Calculated properties

PET-OMat-S (machine-learned potential) predicts that CdS<sub>3</sub>Zn<sub>2</sub> (I-4m2, tetragonal) (biaxially strained by +2% in the (001) plane) has a strain energy of 3.864 meV/atom and an average in-plane normal stress (+ tensile, − compressive) of 1.399 GPa.

DFT-PBE gives ordered Hf<sub>0.5</sub>Zr<sub>0.5</sub>O<sub>2</sub> (P2<sub>1</sub>/m, monoclinic) a calculated bandgap of 4.23 eV.

MACE-MPA-0+D3(BJ) (machine-learned potential) gives GeO<sub>4</sub>Ti (F-43m, cubic) (external pressure of 3 GPa) a volume of 22.3 Å3/atom.

optB88-vdW gives NiPdSi (P3m1, trigonal) (+0.5% [1-100] uniaxial strain) (remark: doubtful: it relaxed to a cell whose proportions differ from the given one's by over 8%) a density of states within about 0.2 eV of the Fermi energy of 0.421 states/eV per atom, a strain energy of 0.175 meV/atom and a tension-positive uniaxial stress of 0.675 GPa.